orthorhombic PtSi (Pnma)
functional: optB88-vdW//rev-vdW-DF2
enthalpy of formation at 298 K (harmonic approximation): -0.584 eV/atom